r2SCAN+U predicts that VBr2Cl in Fddd, No. 70 has a max. AM spin splitting of 0.14 eV, a mean altermagnetic spin-splitting energy ⟨ΔE⟩ of 0.032 eV and an energy of the lowest non-altermagnetic order relative to the lowest altermagnetic order of 2.6 meV per magnetic atom.

r2SCAN predicts that Lu2ZrO5 in C2/m, No. 12 has a net magnetic moment μ of 0.00 μB per atom.

r2SCAN+rVV10 gives Ag6Te in P4/mmm a formation energy per atom of 0.04 eV per atom.

PBE gives TiTa3Nb2Sn2 in Pmm2, No. 25 a K_0 of 162 GPa.

HSE06 predicts that ArBeB2O3F2 in R32, No. 155 has a formation energy per atom of -2.44 eV per atom.

r2SCAN+rVV10 gives Sc2OCl in R-3m, No. 166 a volume of 14.7 Å³ per atom.

r2SCAN gives LaRuSi3 in I4mm, No. 107 a formation energy per atom of -0.73 eV per atom.

r2SCAN gives Na2PbP4O12 in P4/nbm, No. 125 a r2SCAN-calculated ε_inf of 2.75.